Calculated properties

rhombohedral HfMgH4 (R-3m, rhombohedral) | r²SCAN | net spin moment: 0.00 μB/atom
RaHCl (P4/nmm) | DFT-LDA | net spin moment: 0.00 μB/atom
tetragonal PdLi2H3 (I4/mmm, tetragonal) | r²SCAN | net spin moment: 0.00 μB/atom
Hf3Ir3Ge2Si (P-62m) | GGA-PBEsol | net spin moment: 0.00 μB/atom
matlockite-type PbBrF | rev-vdW-DF2 | net spin moment: 0.00 μB/atom
cubic AlAuHf (F-43m, cubic) | r²SCAN | net spin moment: 0.00 μB/atom
orthorhombic NbSnO3F (Pna21, orthorhombic) | r2SCAN+rVV10 | net spin moment: 0.00 μB/atom
orthorhombic TiPbO3 (Cmcm, orthorhombic) | HSE | net spin moment: 0.00 μB/atom